Relaxed structures from a DFT study of O on As's site at the As core of the 30° Shockley partial in AlAs (F-43m)

They can include metastable forms and reference structures, such as a clean host or a free molecule. Learned potentials proposed many of the starting structures, and made any amorphous part.

The defect in the dipole's cell (Al288As287O, charge -3), relaxed in r2SCAN:
576
Lattice="21.4726 -19.6914 0.9582 20.3661 19.6914 -0.876 0 0 16.0645" pbc="T T T"
As 12.508 9.396 -0.361
Al 28.77 10.289 -0.326
As 17.225 6.135 -0.199
As 24.196 6.134 -0.18
Al 19.547 6.95 -0.172
Al 26.505 6.964 -0.24
As 19.525 9.412 -0.187
As 26.473 9.42 -0.246
Al 14.843 10.216 -0.247
Al 21.847 10.239 -0.188
As 14.869 12.683 -0.224
As 21.854 12.701 -0.156
Al 17.204 13.5 -0.154
Al 24.176 13.543 -0.199
Al 17.28 3.673 -0.132
Al 24.261 3.676 -0.123
As 17.265 15.96 -0.064
As 24.185 16.01 -0.13
Al 19.603 16.787 -0.045
Al 12.934 -2.88 0.191
Al 26.9 -2.875 0.224
As 10.645 -3.706 0.312
As 29.338 -6.971 0.398
Al 10.698 -6.144 0.383
As 31.685 -3.604 0.373
Al 31.665 -6.092 0.482
O 5.965 -0.76 0.53
As 8.389 -6.959 0.585
Al 6.053 -2.618 0.628
Al 34.041 -2.82 0.827
Al 4.361 0.128 0.862
As 41.26 -0.446 1.08
Al 38.977 0.406 1.138
As 34.208 -0.373 1.225
As 4.399 2.654 1.251
Al 6.717 3.537 1.496
Al 34.55 3.757 1.473
As 6.702 6.038 1.492
As 34.587 6.207 1.501
As 32.24 3.026 1.63
Al 9.023 6.901 1.597
Al 29.955 7.031 1.645
Al 11.346 10.254 1.622
As 11.417 2.808 1.734
As 13.706 6.121 1.726
As 29.935 9.476 1.655
As 9.113 -0.467 1.782
Al 13.741 3.648 1.804
Al 27.725 3.688 1.822
As 20.716 6.129 1.842
As 27.667 6.149 1.761
Al 16.034 6.94 1.795
Al 23.031 6.953 1.827
As 16.023 9.405 1.771
As 22.999 9.41 1.816
Al 18.351 10.222 1.819
Al 25.312 10.243 1.767
As 25.291 12.695 1.798
As 30.077 -0.433 1.915
Al 11.453 0.341 1.93
As 18.465 2.855 1.892
As 25.424 2.854 1.891
Al 20.778 3.67 1.901
As 18.365 12.683 1.854
Al 20.693 13.505 1.866
Al 23.064 16.792 1.931
As 16.288 -0.419 2.017
As 23.251 -0.436 2.034
Al 18.588 0.398 2.015
Al 25.555 0.395 2.001
As 20.736 15.961 1.953
As 18.778 -16.822 2.213
Al 21.111 -16.016 2.192
As 18.819 -6.972 2.248
Al 21.139 -6.168 2.248
As 14.106 -3.696 2.205
As 21.074 -3.708 2.167
Al 16.404 -2.875 2.151
Al 23.391 -2.894 2.181
As 21.161 -13.55 2.265
Al 23.499 -12.756 2.296
Al 16.534 -12.689 2.303
As 23.505 -10.286 2.304
As 16.531 -10.234 2.313
Al 18.849 -9.431 2.282
As 25.816 -7.004 2.315
Al 14.166 -6.146 2.287
As 28.093 -3.703 2.274
Al 9.447 -2.838 2.297
Al 30.414 -2.837 2.308
Al 32.209 0.673 2.299
Al 25.834 -9.474 2.37
Al 11.887 -9.414 2.404
As 11.861 -6.97 2.377
Al 28.139 -6.166 2.381
As 30.501 -10.301 2.495
As 32.835 -6.953 2.521
Al 7.198 -6.078 2.569
As 7.14 -3.606 2.604
Al 35.179 -6.162 2.731
As 35.232 -3.699 2.816
Al 37.59 -2.89 2.91
As 2.983 -0.453 2.875
Al 0.657 0.381 2.974
As 37.81 -0.435 3.118
Al 35.515 0.374 3.217
As 35.673 2.858 3.44
Al 33.43 7.028 3.522
As 7.926 2.785 3.577
As 10.216 6.114 3.639
Al 10.238 3.637 3.714
Al 31.145 3.838 3.669
As 31.103 6.273 3.651
Al 12.534 6.954 3.716
As 12.525 9.43 3.655
Al 28.765 10.3 3.665
As 14.95 2.855 3.839
As 28.891 2.862 3.819
As 17.217 6.128 3.817
As 24.197 6.133 3.833
Al 19.54 6.941 3.844
Al 26.505 6.97 3.772
As 19.516 9.4 3.829
As 26.47 9.425 3.764
Al 14.856 10.239 3.769
Al 21.837 10.222 3.831
As 14.871 12.705 3.793
Al 24.155 13.506 3.834
Al 8.209 0.315 3.906
As 21.95 2.848 3.918
Al 17.271 3.666 3.882
Al 24.256 3.674 3.891
As 21.837 12.677 3.866
Al 17.207 13.513 3.865
As 24.179 15.95 3.915
As 12.74 -0.424 3.971
As 19.767 -0.427 4.033
As 26.688 -0.431 4.042
Al 15.052 0.393 3.976
Al 22.071 0.389 4.026
Al 28.99 0.382 3.959
As 17.258 15.973 3.959
Al 19.597 16.803 3.975
As 22.28 -16.849 4.181
Al 24.65 -16.102 4.193
Al 17.618 -16.002 4.234
Al 17.646 -6.15 4.25
As 17.581 -3.694 4.169
As 24.574 -3.72 4.214
Al 12.911 -2.87 4.193
Al 19.89 -2.884 4.158
Al 26.892 -2.881 4.249
As 24.669 -13.611 4.284
As 17.678 -13.535 4.297
Al 20.002 -12.726 4.274
As 20.009 -10.261 4.289
Al 22.337 -9.459 4.304
Al 15.367 -9.412 4.326
As 15.335 -6.961 4.293
As 22.311 -6.994 4.267
Al 24.636 -6.184 4.307
As 10.624 -3.708 4.293
Al 27 -12.78 4.42
As 27.011 -10.298 4.393
As 13.053 -10.216 4.402
As 29.343 -6.968 4.413
Al 10.685 -6.147 4.381
As 31.699 -3.595 4.385
Al 29.338 -9.453 4.481
As 8.366 -6.938 4.549
Al 31.671 -6.089 4.496
Al 6.114 -2.854 4.745
Al 34.078 -2.851 4.83
Al 32.275 0.674 4.889
Al 4.001 0.413 4.978
As 6.222 -0.437 5.088
As 41.268 -0.425 5.057
Al 38.962 0.402 5.145
As 34.412 -0.44 5.259
As 4.298 2.859 5.288
Al 6.681 3.626 5.505
Al 34.572 3.763 5.467
As 6.686 6.104 5.498
As 34.594 6.213 5.509
As 32.281 3.008 5.649
Al 9.023 6.918 5.624
Al 11.349 10.261 5.642
As 13.72 6.142 5.747
Al 29.947 7.049 5.671
As 29.924 9.495 5.666
As 11.463 2.838 5.758
Al 13.77 3.675 5.833
Al 27.716 3.693 5.811
As 27.662 6.154 5.773
Al 23.029 6.945 5.843
Al 16.044 6.95 5.814
As 16.026 9.413 5.786
As 22.997 9.399 5.833
Al 18.353 10.223 5.836
Al 25.312 10.228 5.789
As 25.302 12.673 5.822
As 18.461 2.853 5.906
As 25.416 2.854 5.902
Al 20.776 3.665 5.917
As 20.714 6.124 5.857
As 18.362 12.682 5.869
Al 20.686 13.504 5.884
Al 23.049 16.8 5.939
As 9.427 -0.459 5.977
As 16.263 -0.416 6.005
As 30.271 -0.366 5.959
Al 11.676 0.387 6.033
Al 18.572 0.394 6.016
Al 25.523 0.395 6.028
As 20.726 15.959 5.966
As 23.228 -0.439 6.053
As 18.772 -16.825 6.224
Al 21.109 -16.018 6.199
As 14.095 -3.691 6.205
As 21.068 -3.709 6.182
Al 16.394 -2.871 6.159
Al 23.384 -2.896 6.198
As 21.164 -13.551 6.273
Al 23.505 -12.766 6.295
Al 16.54 -12.685 6.315
As 23.51 -10.291 6.313
As 16.532 -10.231 6.327
Al 18.849 -9.429 6.296
As 18.817 -6.971 6.263
As 25.826 -7.001 6.333
Al 21.136 -6.168 6.263
Al 14.156 -6.141 6.296
As 28.118 -3.682 6.287
Al 9.498 -2.887 6.329
Al 30.445 -2.799 6.321
Al 25.841 -9.476 6.39
Al 11.881 -9.408 6.418
As 11.85 -6.964 6.385
Al 28.15 -6.152 6.396
As 30.503 -10.287 6.517
As 32.835 -6.947 6.539
Al 7.242 -6.17 6.616
As 7.231 -3.745 6.695
Al 35.178 -6.157 6.757
As 35.222 -3.693 6.857
Al 37.578 -2.877 6.935
As 2.811 -0.433 6.946
Al 0.551 0.403 7.027
As 37.781 -0.417 7.157
Al 7.462 0.264 7.268
Al 35.479 0.438 7.293
As 7.836 2.745 7.509
As 35.672 2.899 7.463
Al 33.428 7.015 7.534
Al 10.195 3.558 7.723
Al 31.121 3.776 7.66
As 10.191 6.061 7.655
As 31.108 6.228 7.654
Al 12.512 6.931 7.734
As 12.515 9.414 7.672
Al 28.773 10.279 7.7
As 28.856 2.885 7.826
As 17.225 6.134 7.835
Al 26.504 6.958 7.792
As 19.517 9.402 7.846
As 26.474 9.411 7.785
Al 14.849 10.225 7.786
Al 21.836 10.22 7.846
As 14.87 12.691 7.808
Al 24.151 13.505 7.843
Al 29.022 0.433 7.912
As 21.95 2.846 7.936
As 14.971 2.86 7.863
Al 17.283 3.673 7.902
Al 24.258 3.672 7.909
As 24.194 6.129 7.851
Al 19.545 6.944 7.861
As 21.834 12.673 7.881
Al 17.203 13.506 7.88
As 24.174 15.945 7.916
As 19.753 -0.428 8.044
As 26.72 -0.421 8.03
Al 15.119 0.4 8.021
Al 22.059 0.386 8.044
As 17.259 15.965 7.969
Al 19.594 16.797 7.991
As 12.842 -0.424 8.062
As 22.246 -16.827 8.21
As 17.573 -3.694 8.179
As 24.58 -3.715 8.227
Al 12.935 -2.875 8.217
Al 19.884 -2.886 8.173
Al 17.625 -15.993 8.25
Al 24.6 -16.024 8.255
As 24.653 -13.557 8.327
As 17.681 -13.528 8.311
Al 20.006 -12.723 8.288
As 20.012 -10.258 8.303
Al 22.34 -9.459 8.315
Al 15.362 -9.415 8.339
As 15.327 -6.962 8.304
As 22.313 -6.993 8.279
Al 17.64 -6.151 8.263
Al 24.639 -6.18 8.321
As 10.654 -3.712 8.342
Al 26.9 -2.874 8.257
As 27.013 -10.3 8.422
As 13.047 -10.226 8.413
As 29.341 -6.964 8.431
Al 10.697 -6.147 8.408
As 31.688 -3.6 8.406
Al 27.004 -12.785 8.464
Al 29.336 -9.447 8.502
Al 31.668 -6.088 8.515
As 8.394 -6.978 8.605
Al 6.102 -2.832 8.737
Al 34.044 -2.816 8.859
Al 4.022 0.345 8.975
As 41.243 -0.434 9.112
As 6.239 -0.473 9.204
Al 38.965 0.406 9.167
As 34.222 -0.37 9.255
As 4.275 2.816 9.297
Al 6.674 3.502 9.525
Al 34.553 3.758 9.502
As 6.694 6.022 9.526
As 34.587 6.21 9.53
Al 9.013 6.899 9.634
As 32.241 3.03 9.66
Al 29.954 7.032 9.679
As 29.933 9.476 9.692
Al 11.344 10.255 9.657
As 11.444 2.796 9.771
Al 13.747 3.657 9.84
As 13.714 6.129 9.76
As 27.666 6.148 9.795
Al 16.039 6.945 9.829
As 16.024 9.41 9.805
As 22.999 9.4 9.848
Al 25.313 10.229 9.802
As 25.305 12.673 9.831
As 9.361 -0.49 9.927
As 30.082 -0.43 9.947
As 18.467 2.855 9.926
As 25.422 2.853 9.923
Al 20.779 3.668 9.934
Al 27.724 3.687 9.855
As 20.716 6.126 9.875
Al 23.03 6.946 9.86
Al 18.351 10.223 9.852
As 18.361 12.683 9.887
Al 20.686 13.505 9.898
Al 23.058 16.796 9.946
As 16.298 -0.417 10.049
Al 18.593 0.396 10.044
Al 25.55 0.394 10.032
As 20.729 15.96 9.984
As 23.244 -0.437 10.063
Al 11.602 0.318 10.065
As 18.763 -16.821 10.245
Al 21.09 -16.004 10.224
As 14.11 -3.695 10.233
As 21.069 -3.709 10.196
Al 16.405 -2.873 10.183
Al 23.387 -2.895 10.212
As 21.156 -13.54 10.296
Al 16.537 -12.689 10.332
Al 23.49 -12.736 10.33
As 23.502 -10.27 10.338
As 16.53 -10.232 10.342
Al 18.849 -9.431 10.312
As 18.815 -6.972 10.277
Al 21.137 -6.171 10.278
Al 14.163 -6.145 10.318
As 28.094 -3.701 10.307
Al 30.415 -2.835 10.341
Al 32.216 0.675 10.327
Al 25.837 -9.474 10.411
Al 11.886 -9.416 10.435
As 11.86 -6.974 10.408
As 25.817 -7.003 10.351
Al 28.14 -6.164 10.415
Al 9.52 -2.841 10.375
As 30.499 -10.3 10.53
As 32.835 -6.952 10.555
Al 7.242 -6.156 10.64
As 7.239 -3.735 10.699
Al 35.178 -6.161 10.765
As 35.23 -3.697 10.85
Al 37.587 -2.887 10.945
As 2.826 -0.439 10.982
Al 0.559 0.399 11.066
As 37.818 -0.432 11.163
Al 35.521 0.374 11.255
As 35.671 2.859 11.474
As 7.911 2.736 11.589
Al 33.431 7.028 11.554
Al 10.221 3.608 11.729
Al 31.146 3.838 11.701
As 10.208 6.093 11.668
As 31.103 6.273 11.684
Al 12.524 6.945 11.745
As 12.521 9.423 11.688
Al 28.774 10.28 11.722
Al 26.505 6.967 11.808
As 26.473 9.419 11.802
Al 14.851 10.235 11.802
As 14.868 12.702 11.826
Al 24.161 13.505 11.849
Al 8.194 0.25 11.918
As 14.961 2.858 11.876
As 28.891 2.862 11.852
Al 17.277 3.671 11.917
Al 24.256 3.673 11.924
As 17.222 6.132 11.851
As 24.197 6.132 11.868
Al 19.543 6.944 11.877
As 19.518 9.402 11.861
Al 21.839 10.223 11.86
As 21.841 12.676 11.893
Al 17.203 13.511 11.898
As 24.192 15.948 11.922
Al 15.123 0.399 12.047
Al 28.99 0.382 11.99
As 21.951 2.847 11.952
As 17.253 15.971 11.992
Al 19.589 16.802 12.004
As 12.85 -0.434 12.079
As 19.768 -0.427 12.068
As 26.686 -0.43 12.073
Al 22.071 0.388 12.059
As 22.238 -16.829 12.225
Al 24.59 -16.028 12.248
As 17.582 -3.694 12.202
As 24.572 -3.719 12.245
Al 12.945 -2.881 12.245
Al 19.891 -2.885 12.191
Al 17.615 -16 12.271
As 24.651 -13.561 12.341
As 17.678 -13.533 12.33
Al 20.002 -12.724 12.312
As 20.008 -10.259 12.323
Al 22.337 -9.461 12.345
As 15.335 -6.961 12.325
As 22.309 -6.995 12.302
Al 17.646 -6.15 12.282
Al 24.634 -6.183 12.34
Al 26.891 -2.88 12.28
As 27.014 -10.311 12.433
As 13.052 -10.217 12.436
Al 15.367 -9.413 12.357
As 29.343 -6.97 12.447
Al 10.703 -6.17 12.433
As 10.673 -3.745 12.357
As 31.699 -3.597 12.418
Al 27.006 -12.801 12.464
Al 29.336 -9.456 12.516
Al 31.669 -6.09 12.53
As 8.389 -6.969 12.635
Al 6.133 -2.858 12.748
Al 34.077 -2.852 12.864
Al 32.278 0.672 12.918
Al 4.028 0.379 12.991
As 6.255 -0.463 13.249
As 41.245 -0.429 13.156
Al 38.946 0.403 13.212
As 34.413 -0.441 13.294
As 4.285 2.834 13.287
Al 6.675 3.536 13.538
Al 34.572 3.762 13.502
As 6.691 6.04 13.541
As 34.594 6.212 13.542
As 32.281 3.006 13.681
Al 9.014 6.896 13.651
Al 29.951 7.04 13.712
As 29.933 9.483 13.718
Al 11.343 10.25 13.674
As 11.445 2.816 13.785
Al 27.717 3.692 13.845
As 13.713 6.132 13.776
As 27.664 6.152 13.808
Al 16.038 6.946 13.846
As 16.024 9.409 13.819
Al 25.316 10.239 13.821
As 25.308 12.691 13.849
As 18.467 2.855 13.941
As 25.417 2.855 13.936
Al 13.754 3.664 13.859
As 20.718 6.129 13.891
Al 23.033 6.951 13.876
As 23.002 9.408 13.865
Al 18.352 10.222 13.867
As 18.365 12.681 13.9
Al 20.69 13.503 13.909
Al 23.048 16.794 13.933
As 30.272 -0.366 13.989
Al 20.78 3.669 13.951
As 20.728 15.956 13.989
As 9.39 -0.461 14.062
As 16.297 -0.417 14.076
As 23.229 -0.438 14.087
Al 11.653 0.361 14.065
Al 18.595 0.397 14.066
Al 25.524 0.395 14.06
Al 21.101 -16.013 14.249
As 21.069 -3.708 14.216
Al 16.41 -2.873 14.204
Al 23.385 -2.895 14.23
As 18.765 -16.823 14.267
As 21.159 -13.548 14.318
Al 16.54 -12.686 14.349
Al 18.849 -9.429 14.331
As 18.817 -6.972 14.296
Al 21.135 -6.167 14.297
Al 14.168 -6.148 14.339
As 14.116 -3.699 14.259
As 28.117 -3.683 14.319
Al 9.52 -2.875 14.344
Al 23.503 -12.767 14.362
As 23.509 -10.292 14.362
As 16.532 -10.231 14.36
Al 25.841 -9.48 14.424
As 11.864 -6.975 14.437
As 25.824 -7.004 14.365
Al 28.148 -6.153 14.428
Al 30.443 -2.8 14.353
As 30.499 -10.304 14.548
Al 11.888 -9.417 14.46
As 32.832 -6.955 14.573
Al 7.241 -6.135 14.672
Al 35.174 -6.163 14.791
As 7.228 -3.688 14.75
As 35.22 -3.698 14.891
Al 37.575 -2.881 14.97
As 2.891 -0.451 15.003
Al 0.608 0.395 15.095
As 37.766 -0.422 15.21
Al 35.468 0.438 15.335
As 35.669 2.899 15.501
Al 7.463 0.036 15.61
As 7.792 2.595 15.588
Al 33.43 7.01 15.57
Al 10.153 3.506 15.745
Al 31.122 3.769 15.694
As 10.17 6.022 15.681
As 31.112 6.22 15.691
Al 12.496 6.908 15.761
Al 29.022 0.431 15.943
As 14.963 2.859 15.891
As 28.856 2.883 15.859
As 21.954 2.849 15.97
As 12.816 -0.43 16.099
As 19.767 -0.427 16.09
As 26.721 -0.422 16.061
Al 15.104 0.401 16.065
Al 22.069 0.389 16.083
As 22.274 -16.836 16.246
As 17.584 -3.697 16.222
Al 19.892 -2.885 16.21
Al 24.654 -16.102 16.298
Al 17.622 -15.993 16.291
As 17.678 -13.528 16.348
Al 20.002 -12.723 16.328
As 20.01 -10.258 16.339
As 15.336 -6.966 16.345
As 22.313 -6.991 16.315
Al 17.647 -6.153 16.3
As 24.58 -3.714 16.258
As 24.669 -13.615 16.378
Al 22.337 -9.457 16.355
Al 15.366 -9.419 16.376
Al 24.638 -6.179 16.351
Al 27.008 -12.802 16.485
As 27.012 -10.313 16.451
As 13.053 -10.232 16.453
Al 29.334 -9.455 16.53
